First-principles data

tetragonal Nb2PdNiZn2In2 (space group P-4m2); r²SCAN; density ρ: 9.095 g/cm³; mean nearest-neighbour distance: 2.754 Å; cell parameter a: 4.234 Å; lattice parameter c: 7.243 Å; mean distance between the niobium site and the 14 closest atoms: 2.965 Å